| Formula | Space group | Method | Resistivity rise at 300 K [% per K] | Resistivity at 77 K [μΩ cm] | Resistivity of 8nm wire along best of three axes at 300 K [μΩ cm] | Current weighted mean free path at 300 K [nm] | Drude lifetime at 300 K [fs] | Electronic thermal conductivity by Wiedemann Franz at 300 K [W/(m K)] |
|---|---|---|---|---|---|---|---|---|
| DyZn₁₂ | No. 139 | r²SCAN | 0.35 | 1.9 | 15 | 17 | 14 | 73 |